crystal; space group; case; functional; remark; surface energy per unit area [J/m^2]; lab value
ZrTiGe2(11-20) surface; R-3m, #166; slab thickness = 3.8 Å; PET-OMAD-S (machine-learned potential); -; 1.82; -
RbGaF4(100) surface; I-4m2, #119; slab thickness = 3.7 Å; PET-MAD-S 1.6 (machine-learned potential); -; 0.29; -
AuCuSn2; Pnnm; (001) surface, 6.5 Å film; SCAN; doubtful: it includes the strain energy of another functional's geometry; 0.88; -
NbAl(11-20) surface; P-6m2, #187; slab thickness = 10.3 Å; PBE; -; 1.80; -
LiGdSe2; R-3m; (11-20) surface, 8.1 Å film; PBEsol; -; 0.78; -
ZrTiC2(11-20) surface; R-3m, #166; slab thickness = 8.0 Å; PBEsol; -; 3.57; -
CrB-type nickel monoboride(001) surface; -; slab thickness = 10.4 Å; LDA; -; 3.07; -
cobalt(111) surface; Fm-3m, #225; slab thickness = 12.2 Å; PW91; doubtful: it includes the strain energy of another functional's geometry; 2.06; Co (Fm-3m): mean surface energy 2.282 J/m² (high temperature, near melting point)
Sc2AlN3(10-10) surface; P-3m1, #164; slab thickness = 10.8 Å; SevenNet-0 (machine-learned potential); -; 2.54; -
AlInN2(11-20) surface; R-3m, #166; slab thickness = 9.2 Å; LDA; -; 2.13; -
Co3Fe(111) surface; Pm-3m, #221; slab thickness = 8.0 Å; MEAM (force field); -; 2.12; -
MgZn4S5(100) surface; I-4, #82; slab thickness = 4.3 Å; PBEsol+D3; doubtful: it includes the strain energy of another functional's geometry; 1.10; -
PtAu(11-20) surface; P-6m2, #187; slab thickness = 9.7 Å; EAM (force field); -; 1.57; -
alpha-sodium disulfide(10-10) surface; P-62m, #189; slab thickness = 17.7 Å; PET-MAD-S 1.6 (machine-learned potential); -; 0.52; -
Ga4P2AsSb(11-20) surface; R3m, #160; slab thickness = 6.1 Å; r2SCAN; -; 0.71; -
TiPtSiGe; Pmn21; (100) surface, 7.2 Å film; r2SCAN; doubtful: it includes the strain energy of another functional's geometry; 1.65; -
BiCuSeO(100) surface; P4/nmm, #129; slab thickness = 7.8 Å; SevenNet-0 (machine-learned potential); -; 0.33; -
CaAl2PbSi(11-20) surface; P3m1, #156; slab thickness = 6.5 Å; PBE; -; 0.59; -
h-magnesium oxide(11-20) surface; P6_3/mmc, #194; slab thickness = 8.7 Å; rigid-ion Morse (force field); -; 1.17; MgO (Fm-3m): surface energy 1.2 J/m² (experimental)
Si3C2Ge(100) surface; I-4m2, #119; slab thickness = 9.7 Å; PBEsol; -; 1.18; -
WCo(11-20) surface; P-6m2, #187; slab thickness = 8.1 Å; EAM (force field); -; 2.41; -
Mg2STe; Cm; (010) surface, 8.7 Å film; PW91; doubtful: it includes the strain energy of another functional's geometry; 0.37; -
TaWN2; Pmc21; (010) surface, 17.5 Å film; PW91; doubtful: it includes the strain energy of another functional's geometry; 2.45; -
PdNiGe2; Pmc21; (010) surface, 12.0 Å film; r2SCAN; -; 1.56; -
MgCu3(11-20) surface; R-3m, #166; slab thickness = 6.8 Å; PET-OMAD-S (machine-learned potential); -; 1.16; -
bcc iron(111) surface; -; slab thickness = 4.0 Å; EAM (force field); -; 2.01; Fe (Im-3m): mean surface energy 2.17 J/m²
AgCuGa2O4(11-20) surface; P-6m2, #187; slab thickness = 7.5 Å; SCAN; doubtful: it includes the strain energy of another functional's geometry; 1.20; -
MnFeNi2(100) surface; I-4m2, #119; slab thickness = 3.6 Å; MEAM (force field); -; 1.98; -
LiRhAl2; Fm-3m; (110) surface, 12.7 Å film; PET-MAD-S 1.6 (machine-learned potential); -; 1.39; -
Ni3Al4(110) surface; C2/m, #12; slab thickness = 10.9 Å; PBEsol; -; 1.72; -
RuAl2(110) surface; I4/mmm, #139; slab thickness = 4.5 Å; PBEsol; doubtful: it includes the strain energy of another functional's geometry; 2.00; -
MgAlB4; Immm; (100) surface, 4.6 Å film; PBEsol; -; 2.80; -